First-principles data

amorphous Ga-Zn oxide (Ga:Zn = 1:2), O atom (bonded to 2 Ga and 1 Zn; 2.99 Å from the defect) at interstitial H (charge -1; as H on metal; nearest metals Zn at 1.6 Å, Zn at 1.7 Å, Ga at 2.7 Å, Zn at 3.0 Å and Ga at 3.5 Å) by HSE06 on r2SCAN geometries (remark: such values missed their lab check; a learned potential made the glass; usually not the lowest form at this charge; includes a lasting rearrangement of the glass) => nuclear quadrupole coupling constant C_Q of ¹⁷O 5.31 MHz
Re diffusion along the coincidence interface of Ru(0001) with Ti-terminated TiN(111), matched at 16:13 surface cells, rotated by 13.9°, TiN strained by 0.3% and 0.3% by DFT (PBEsol) (remark: the same calculation in r2SCAN missed its lab check; an idealized interface) => activation enthalpy of diffusion in the [2-1-10] direction, including any defect formation enthalpy 4.75 eV, activation enthalpy of diffusion in the [01-10] direction, including any defect formation enthalpy 4.75 eV, activation energy difference relative to bulk diffusion, along the easiest direction -0.85 eV, Q<sub>gb</sub>,min − Q<sub>bulk</sub> + E<sub>seg</sub> -0.91 eV
a Si vacancy near the interface of SiO2 on relaxed Si0.5Ge0.5(001), 3.3 Å into the Si0.5Ge0.5 from interface 2, at a site bonded to 2 Ge + 2 Si by HSE06 hybrid DFT (remark: one site in one model; one charge is only metastable; a nearby site is lower; a lower state of another sort isn't counted; includes a wider rearrangement of the stack; this method missed its lab check) => (+1/0) charge transition level above the VBM of Si<sub>0.5</sub>Ge<sub>0.5</sub> -0.23 eV, E<sub>CBM</sub>(Si<sub>0.5</sub>Ge<sub>0.5</sub>) − ε(+1/0) 1.16 eV, E(+1/0) − E<sub>V</sub>, with E<sub>V</sub> of amorphous SiO<sub>2</sub> 4.03 eV, E<sub>C</sub> − E<sub>t</sub> (+1/0, a-SiO<sub>2</sub>) 3.44 eV
hexagonal lanthana in P-3m1, No. 164, C<sub>La</sub>, spin state with total moment 0 μB for defect charge +1 and 1 μB for defect charge 0 by HISS (remark: one charge is never the lowest (negative U); the host also self-traps holes; such values missed their lab check) => spectral width of the emission at T = 0 K (h⁺ capture, initial q = 0) 0.47 eV
amorphous Ga-Zn mixed oxide with a molar Ga-to-Zn ratio of 2:1, O atom (bonded to 3 Ga; to 4 Ga without the defect; 3.52 Å from the defect) at an O vacancy (charge +2; the missing O was bonded to 2 Ga and 1 Zn; nearest metals Zn at 1.7 Å, Ga at 2.2 Å, Ga at 2.6 Å, Ga at 3.1 Å and Zn at 3.1 Å) by LAK on r2SCAN geometries (remark: such values missed their lab check; a learned potential made the glass; includes a lasting rearrangement of the glass) => nuclear quadrupole coupling constant C_Q of ¹⁷O 5.68 MHz
gas-phase ion-pair formation e⁻ + ZnMe(NMe2) → ZnMe⁻ + NMe2⁺ (rearranged) + e⁻ by ωB97M-V//ωB97X-D3(BJ) (remark: not checked against measurements) => 0 K thermochemical threshold energy 7.90 eV
clean GaN(10-10) surface, ordered monolayer of the phosphonic acid C11H25O4P (R-PO(OH)2 → RPO3H* + H*, R = 11-hydroxyundecyl, H* on a surface anion) by BEEF-vdW on rev-vdW-DF2 geometries (remark: not checked against measurements; a small difference, which magnifies errors; at one density or more, protons moved, so the layer isn't quite the equation's product) => energy change per molecule added on taking the packing density from 2.43 to 3.04 per nm² (negative if energy is released) -6.5 eV, energy change per molecule added on taking the packing density from 3.04 to 4.06 per nm² (negative if energy is released) -2.2 eV
the reaction HfCp(NH)* → Hf(NH)* + (Cp)* on Hf/N-terminated HfN(100) by harmonic transition-state theory on rev-vdW-DF2 (remark: this method missed its lab check on barriers) => log₁₀ of the forward rate constant k<sub>f</sub> (s⁻¹) at 200 °C -3.5, log₁₀ of the forward rate constant k<sub>f</sub> (s⁻¹) at 300 °C -0.6, log₁₀ of the forward rate constant k<sub>f</sub> (s⁻¹) at 400 °C 1.4, log10 of the backward rate constant in site⁻¹ s⁻¹ at 300 °C and unit coverages 7.0
monoclinic ZrO2 in P21/c, Nb on Zr's site next to Y on Zr's site, charge -1, spin 1/2, about C1 symmetry, nucleus: O with 1 Nb at 2.01 Å, 1 Zr at 2.02 Å and 1 Y at 2.19 Å, 2.01 Å from the atom with the most spin by DD-PBE0 on HSE06 geometries => ¹⁷O A<sub>iso</sub> 2.33 MHz, anisotropic ¹⁷O hyperfine coupling constant b (A∥ = a + 2b) -1.99 MHz, ¹⁷O quadrupole coupling constant 1.62 MHz, atomic spin population (Voronoi partitioning) 0.011 electrons
a-InGaZnO<sub>4</sub> (low density, 5.24 g/cc), Zn atom (bonded to 4 O; 3.45 Å from the defect) at an O vacancy holding two H (charge 0; as two H on metals; the missing O was bonded to 1 In, 1 Ga and 1 Zn; nearest metals Ga at 1.7 Å, Zn at 2.0 Å, In at 2.6 Å, Zn at 3.0 Å and In at 3.6 Å) by r2SCAN meta-GGA (remark: such values missed their lab check; a learned potential made the glass; includes a lasting rearrangement of the glass) => electric quadrupole interaction constant C_Q(⁶⁷Zn) 28.7 MHz, quadrupolar asymmetry parameter η<sub>Q</sub> 0.70
amorphous In-Ga mixed oxide with a molar In-to-Ga ratio of 2:1, O atom (bonded to 3 In and 1 Ga; 2.90 Å from the defect) at interstitial H (charge -1; as H on metal; nearest metals In at 1.9 Å, In at 1.9 Å, Ga at 2.3 Å, In at 3.2 Å and Ga at 3.3 Å) by LAK on r2SCAN geometries (remark: such values missed their lab check; a learned potential made the glass; usually not the lowest form at this charge) => nuclear quadrupole coupling constant C_Q of ¹⁷O 1.81 MHz
SiO<sub>2</sub>(0001) (α-quartz) with a surface hydroxyl density of 9.7 nm⁻² in the form of geminal silanols, etch step (*O)2SiF2 + HF(g) + NH3(g) → (*O)SiF3 + *OH + NH3(g) (HF breaking the Si-O back bond, with NH3 as the proton's relay), 1.44 nm² surface cell by r2SCAN+rVV10 (remark: not checked against measurements) => co-adsorption energy of both molecules before reaction (negative if bound) -1.56 eV, ΔE<sub>rxn</sub> (separated reactants → separated products) -0.09 eV, E<sub>rxn</sub> at the best site found, isolated reactants to isolated products -0.45 eV, E(adsorbed products) − E(separated reactants) -0.75 eV
amorphous Ga-Zn mixed oxide with a molar Ga-to-Zn ratio of 5:1, 12 O atoms (those within 4 Å of the defect) at an O vacancy holding one H (charge +1; as H on metal; the missing O was bonded to 3 Ga; nearest metals Ga at 1.7 Å, Ga at 1.8 Å, Ga at 2.6 Å, Ga at 3.3 Å and Ga at 3.4 Å) by r2SCAN meta-GGA (remark: not checked against measurements; a learned potential made the glass; includes a lasting rearrangement of the glass; without the cell's charged background, about 0.2 eV higher per unit of positive charge) => initial-state ⟨E<sub>B</sub>(defect) − E<sub>B</sub>(no defect)⟩ for the O 1s level of the same atoms 0.16 eV
H at an interstitial site in amorphous In-Mg oxide (In:Mg = 5:1 at. ratio), 145-atom cell, configuration 6, Fermi energy at the conduction band edge, ½H<sub>2</sub> reference by HSE06 hybrid DFT (remark: a learned potential made the glass; the activation energy is too high, to judge by measurements on In-Ga-Zn oxides) => formation plus migration energy for long-range diffusion, from the lowest-energy site, charge state +1 -0.14 eV
clean Si<sub>0.5</sub>Ge<sub>0.5</sub>(001)-2×1 slab, band of the Si-H stretch of SiH bonded to two Cl and Si (one mode per cell) at the reacting site after the step SiH2Cl2(g) → SiHCl2* + H* (at the two atoms of one dimer (bare Si and bare Si)), cell area 2.5 nm² by DFT (PBEsol) (remark: not checked against measurements; the product may have lower forms) => IR intensity per cell with the field normal to the surface 1.1 km/mol
InGaZnO4 (R3m) with Lu on 11.1% of the Ga sites (1.4×10²¹ cm⁻³), crystal with Ga and Zn in separate layers, periodic array of neutral dopants, at the undoped r2SCAN lattice, no spin-orbit coupling by TASK on r2SCAN geometries (remark: not checked against measurements) => cell volume times rms matrix element of the dopant potential between conduction states separated by 0.73 Å⁻¹ and lying 1.51 eV from the band edge 54 eV Å³
SiO2 on Si(001) (model 3), O atom (bonded to 2 Si at 1.62 to 1.64 Å with an angle of 144°; 4.1 Å from the defect's centre; 0.6 Å into the amorphous SiO2 from the interface) at a Si vacancy with added H (charge 0; spin moment 1 μB; 3.0 Å into the Si from the interface) in a stack by PBEsol ΔSCF on HSE06 geometries (remark: atoms' shifts narrowly missed their lab check; one small model of the interface; the mean of any spin-split line; atoms move off their sites) => defect-induced shift in the O 1s binding energy of the same atom 0.02 eV
initially bare Si(100), with buckled dimers (p(2×2)), then modified (added Br: 10.2 per nm²), recoil ejection of Br from the surface, kick along the outward normal to the Br atom, which has 1 Br-Si bond to the surface and is outermost, 1.18 nm² cell at 0 K, one trajectory after a recoil of 3.014 eV, the departing fragment being the kicked atoms with any ligands that hung on them, less any that have broken away by r2SCAN molecular dynamics => total on-site magnetic moment of the departing fragment's atoms at 375.07 fs 0.12 μ_B
otherwise H-covered diamond(110), reaction H(g) + SiH3* → SiH2* + H2(g) (abstraction by a radical) at a surface C atom, a neighbouring C bears H, 1.07 nm² cell by ωB97M-V//r2SCAN+rVV10 (remark: r2SCAN+rVV10 missed its lab check on barriers; no saddle was found) => energetic span δE, max(E<sub>j</sub> − E<sub>i</sub>) with state j after state i, desorption included 0.07 eV
AlF3, recoiling F atom, α-AlF3 structure, bonded to 2 Al, 176-atom cell at 0 K, kicked about 3° off the line of one of its bonds, away from that neighbour, 29° from pointing at a bonded neighbour, 57° from the c axis, on a line that passes 0.8 Å from the F atom 5.0 Å ahead, one trajectory after a recoil of 39.1 eV by RPBE on r2SCAN geometries (remark: not checked against measurements) => maximum potential energy along the trajectory relative to the perfect crystal 27.28 eV
ordered Sc<sub>0.125</sub>Al<sub>0.875</sub>N in Cm, No. 8, Au<sub>i</sub>, atomically ordered alloy by DD-RSH-CAM => d<sub>NN</sub>(Au–N) at q = +4 2.12 angstrom, d<sub>NN</sub>(Au–N) at q = +3 2.12 angstrom, d<sub>NN</sub>(Au–N) at q = +1 1.96 angstrom, d<sub>NN</sub>(Au–N) at q = -1 2.14 angstrom, d<sub>NN</sub>(Au–N) at q = -2 2.14 angstrom, d<sub>NN</sub>(Au–Al) at q = -3 2.19 angstrom
bare (111)-oriented Ir, band of the C-H stretch of CH bonded to two C and Ir (the higher in wavenumber of 2 such; 4 modes per cell) at the reacting site after the step RuCp2 → Ru(C5H5)* + C5H5*, cell area 1.0 nm² by r2SCAN+rVV10 (remark: such values missed their lab check in r2SCAN+rVV10; the product may have lower forms) => lowest harmonic normal-mode frequency within the band 3151 cm⁻¹, upper end of the band's harmonic frequency range 3180 cm⁻¹
the reaction CH3CHCH2* → CH3CHCH* + H* on Rh(100) by harmonic transition-state theory on r2SCAN+rVV10//rev-vdW-DF2 (remark: the same calculation in rev-vdW-DF2 missed its lab check on barriers) => log₁₀ of the forward rate constant k<sub>f</sub> (s⁻¹) at 200 °C 11.2, log₁₀ of the forward rate constant k<sub>f</sub> (s⁻¹) at 300 °C 11.5, log₁₀ of the forward rate constant k<sub>f</sub> (s⁻¹) at 400 °C 11.7, log10 of the backward rate constant in site⁻¹ s⁻¹ at 300 °C and unit coverages 8.0, log10 of the reactive uptake coefficient per gas-surface collision at T = 300 °C 0.0
Ti(CH<sub>3</sub>)Cl<sub>3</sub>·CH<sub>3</sub>CH(CH<sub>3</sub>)OH adduct preceding gas-phase protolysis to Ti(CH<sub>3</sub>CH(CH<sub>3</sub>)O)Cl<sub>3</sub> and CH<sub>4</sub>, singlet state by r2SCAN-D4//ωB97X-D3(BJ) (remark: not checked against measurements) => ΔH_298 with respect to the isolated reactants -49.1 kJ mol⁻¹
clean c-TaN(100) with a distorted structure, surface Ta atom (bonded to 5 N, and to Si of the adsorbate; 0.5 Å below the adsorbate-free surface's top heavy atom) beside intact adsorbed SiHCl3, coverage = 0.65/nm2 by r2SCAN ΔSCF on r2SCAN+rVV10 geometries (remark: its lab check passed, but had no case like this; the thin slab distorts; the surface is metastable, as it has a lower form; partly dissociated, with a bond stretched by over 18%; the slab is probably too thin, so it may be 0.4 eV off; its calibration, in a metal, may not carry over; at best metastable, as a reacted form is lower) => binding energy of the Ta 4f7/2 photoemission line (zero at the Fermi level, calibrated using one measured line) 23.72 eV
W(110), with half a layer of O in threefold hollows (2×1), surface W atom (bonded to O and 10 W, and to S of the adsorbate; 1.1 Å below the adsorbate-free surface's top heavy atom) beside the adsorbed product of the step H2S → SH* + H* (H2S dissociates at a bond to H), coverage 0.88 per nm² by PBEsol ΔSCF on r2SCAN+rVV10 geometries (remark: its lab check passed, but had no case like this; the product may have lower forms) => binding energy of the W 4f7/2 photoemission line (zero at the Fermi level, calibrated using one measured line) 31.55 eV, W 4f7/2 BE shift from the substrate signal 0.16 eV
shorted capacitor of wurtzite Al<sub>0.67</sub>Sc<sub>0.33</sub>N (0001) between a molybdenum (110) bottom electrode and a tungsten (110) top electrode, 8 cation planes thick, ordered alloy with zigzag chains of the rarer cation, bcc Mo and bcc W strained to fit the film, abrupt single-domain model, polarized toward the top interface by HSE06 band edges on the r2SCAN+rVV10 line-up (remark: this method missed its lab check) => electron barrier height for polarization directed away from the interface 1.43 eV, n-type Schottky barrier with polarisation pointing towards the interface 1.85 eV, hole SBH at the interface on the tail side of the polarization vector 2.84 eV, p-type Schottky barrier with polarisation pointing towards the interface 2.42 eV
gaseous SbCl2(NiPr2), name: dichloro(diisopropylamido)antimony by ωB97M-V//ωB97X-D3(BJ) (remark: not checked against measurements) => vertical IP 8.28 eV, electron affinity (adiabatic) 1.40 eV, vertical detachment energy of the anion 3.21 eV
MoO2Cl2 adsorbed on GaAs(110), with one OH on each top Ga and one H on each top As, coverage 0.74 per nm², intact by HSE06-D3//r2SCAN+rVV10 (remark: not checked against measurements; the surface is metastable, as it has a lower form; at best metastable, as a reacted form is lower in r2SCAN+rVV10) => ΔE<sub>ads</sub> (negative means binding) -1.38 eV
bare C54-TiSi2(001), surface Ti atom (bonded to 6 Si, and to C of the adsorbate; 0.1 Å below the adsorbate-free surface's top heavy atom; one of 2 alike) beside reacted CF (split into C (on Si and Ti) and F (on Ti)), coverage 0.64 per nm² by PBEsol ΔSCF on r2SCAN+rVV10 geometries (remark: its lab check passed, but had no case like this; the thin slab distorts; the surface is metastable, as it has a lower form; other products may be lower) => Ti 2p3/2 BE shift from the substrate signal 0.45 eV
amorphous multicomponent oxide with In, Ga and Zn cations in a mole ratio of 3:2:1, In atom (with a share of the trapped electrons; neighbours O at 2.12, 2.21, 2.22 and 2.34 Å; H at 2.11 Å; nearest metal Ga at 2.53 Å; 1.82 Å from the defect) at an O vacancy holding one H (charge -1; as H on metal; the missing O was bonded to 2 In and 1 Ga; nearest metals Ga at 1.7 Å, In at 1.8 Å, In at 2.2 Å, Ga at 3.1 Å and Ga at 3.4 Å) by r2SCAN meta-GGA (remark: a learned potential made the glass; it may ionize in a larger cell; metals trap two of the electrons, and in HSE06 such forms are almost never as stable as charge +1) => change in s-orbital occupation in the atomic sphere relative to the same atom in the defect-free structure 0.10
wurtzite zinc(II) oxide in P6<sub>3</sub>mc, No. 186, N<sub>O</sub>–Ag<sub>Zn</sub> pair, energetically preferred configuration in each charge state by DD-r2SCAN (remark: not checked against measurements) => V<sub>rel</sub> (q = -1, E<sub>F</sub> = VBM) 7.8 Å^3, trace of the relaxation volume tensor for q = -1, E<sub>F</sub> at the CBM 5.3 Å^3, strain derivative of the defect formation energy, dE_f/dε, for biaxial tension in the (001) plane, q = -1, E<sub>F</sub> at the VBM -108 meV/%, formation energy change per unit tensile strain under [100] uniaxial stress, q = -1, E<sub>F</sub> at the valence band maximum -29 meV/%